First-principles data

| Crystal | System | Theory | Remark | Vacuum energy level shift on adsorption [eV] |
|---|---|---|---|---|
| Si2H6 adsorbed on 4H-SiC(0001), with one H on each top Si atom | coverage 1.02 per nm², intact | r2SCAN+rVV10 | - | 0.01 |
| C$_2$H$_2$ on amorphous SiO$_2$ with 4.1 OH/nm² | molecular adsorption, coverage 0.69 nm⁻² | r2SCAN+rVV10 | one small patch, and a learned potential made the glass; the surface is metastable, as it has a lower form; at best metastable, as a reacted form is lower in r2SCAN+rVV10 | -0.01 |
| AlMeCl2 adsorbed on Si(100)-(2×1), with one OH and one H on each dimer, and every OH on the same side of the row | molecular adsorption, coverage 0.85 nm⁻² | r2SCAN+rVV10 | - | 0.49 |
| hydroxylated wurtzite ZnO(10$\bar{1}$0) with 3.0 terminal OH, 3.0 bridging OH and 3.0 H$_2$O per nm², with Si$_2$H$_6$ adsorbed | molecular adsorption, coverage 0.75 nm⁻² | r2SCAN+rVV10 | - | 0.00 |
| Si$_2$H$_6$ on amorphous Al$_2$O$_3$ with 7.2 OH/nm² | molecular adsorption, coverage 0.90 nm⁻² | r2SCAN+rVV10 | one small patch, and a learned potential made the glass; the surface is metastable, as it has a lower form | 0.04 |